Simulation summary

formula; system; method; remark; result
HfO2-on-silicon system with (001) substrate orientation; "O atom (bonded to 1 Si at 1.63 Å and 1 Hf at 1.98 Å with an angle of 148°; 3.2 Å from the defect's centre; 0.9 Å into the amorphous HfO2 from the interface) at a Si dangling bond (backed by three Si) (charge -1; 0.3 Å into the Si from the interface) in a stack"; PBEsol ΔSCF on HSE06 geometries; "atoms' shifts narrowly missed their lab check; one small model of the interface"; "O 1s core-electron binding energy shift (ΔCEBE), zeroed at the interior average of the amorphous HfO2 film without the defect -0.44 eV; O 1s binding energy shift due to initial-state effects, relative to the line averaged over the interior of the amorphous HfO2 before the defect is introduced -0.32 eV; core-hole screening part of the oxygen 1s XPS peak shift from the mean position inside the defect-free amorphous HfO2 layer -0.12 eV"
surface-hydroxylated anatase TiO2(001) (4.7 OH_t/nm²); "O atom (in C2H8NOTi; bonded to H and Ti) of the adsorbed product of the step (O)2Ti(NMe2)2* + H2O → (O)2Ti(NMe2)(OH)* + HNMe2 (earlier: Ti(NMe2)4 binds at O-H and loses NMe2 as HNMe2, then the grafted group loses NMe2 as HNMe2 to another O-H), surface coverage 0.78 nm⁻²"; r²SCAN ΔSCF on r²SCAN+rVV10 geometries; "not checked against measurements; the real surface's full reconstruction is left out; one NMe2 had taken a further hydrogen beforehand, which the equation doesn't show; the product may have lower forms"; "O 1s chemical shift referenced to the oxygen atom bonded to 2 H in the free H2O molecule -2.30 eV; initial-state term of ΔEB(O 1s) relative to O attached to 2 H in H2O gas 1.07 eV; screening contribution to the O 1s binding energy shift with respect to O bound to 2 H atoms in gaseous H2O -3.37 eV"
amorphous 3:2:1 indium-gallium-zinc oxide; O atom (neighbours In at 2.09 Å (which has 5 O), In at 2.09 Å (5 O), Zn at 2.17 Å (5 O), In at 2.39 Å (7 O)), non-defective cell, melt-quench realization 6; LAK ΔSCF on r²SCAN geometries; "not checked against measurements; a learned potential made the glass"; O 1s binding energy relative to the average for oxygen in the defect-free film 0.13 eV
Hf0.5Zr0.5O2 (orthorhombic, (100) orientation) on SiO2 (amorphous); "O atom (bonded to 2 Si at 1.60 to 1.67 Å with an angle of 119°; 4.6 Å from the defect's centre; 1.8 Å into the amorphous SiO2 from the interface) at an O vacancy with 2 La in place of Hf and Zr beside it (charge 0; 0.8 Å into the orthorhombic Hf0.5Zr0.5O2 from the interface) in a stack"; r²SCAN ΔSCF on HSE06 geometries; "atoms' shifts narrowly missed their lab check; one small model of the interface; the alloy is an ordered stand-in; includes a wider rearrangement of the stack; atoms move off their sites; includes this model's interface dipole"; O 1s core-level shift vs. the average line in pristine orthorhombic Hf0.5Zr0.5O2 2.10 eV